Computed values

Compound	Space group	Method	Result
RbAg₂TiF₈	P1̄	DFT-r2SCAN	⟨V_Bader⟩(Rb) 25.5 Å3; ⟨V_Bader⟩(Ag) 19.8 Å3; ⟨V_Bader⟩(Ti) 6.5 Å3; ⟨V_Bader⟩(F) 15.2 Å3
Nb₅Pd	Cmmm	DFT-r2SCAN	⟨V_Bader⟩(Nb) 16.9 Å3; ⟨V_Bader⟩(Pd) 20.0 Å3
Na₄MgH₆	Cc	DFT-r2SCAN	⟨V_Bader⟩(Na) 10.5 Å3; ⟨V_Bader⟩(Mg) 6.7 Å3; ⟨V_Bader⟩(H) 18.5 Å3
rutile zinc fluoride	-	DFT-r2SCAN	⟨V_Bader⟩(Zn) 8.6 Å3; ⟨V_Bader⟩(F) 13.0 Å3